Calculated properties

Ir2Nb3B4(101) surface in No. 71 by DFT (r2SCAN) -> γ_surf 2.4 J/m^2
Ga2Hf6Y4N5(001) surface in No. 12 by DFT (r2SCAN) -> γ_surf 1.2 J/m^2
Cs2Ge2SiO7(010) surface in No. 15 by r2SCAN+rVV10 -> γ_surf 0.4 J/m^2
Dy2O4(201) surface in No. 12 by DFT (r2SCAN) -> γ_surf 1.1 J/m^2
neodymium zirconium oxide(111) surface in No. 227 by DFT (r2SCAN) -> γ_surf 1.1 J/m^2
Co3MnB4(210) surface in No. 6 by DFT (r2SCAN) -> γ_surf 2.0 J/m^2
Ni2MgF6(2-1-12) surface in No. 162 by r2SCAN+U+rVV10 -> γ_surf 0.9 J/m^2
Ta3Ru2HfO12(110) surface in No. 35 by DFT (r2SCAN) -> γ_surf 1.4 J/m^2
HgBe3I6 in R-3, (10-10) surface by r2SCAN+rVV10 -> γ_surf 0.2 J/m^2
Ni6CoGe(100) surface in No. 225 by DFT (r2SCAN) -> γ_surf 2.3 J/m^2
VSb2I2(0001) surface in No. 164 by r2SCAN+rVV10 -> γ_surf 0.1 J/m^2
Cs4NaSnWO3F9 in R3m, (10-14) surface by DFT (r2SCAN) (remark: perhaps lowered by a distortion) -> γ_surf 0.3 J/m^2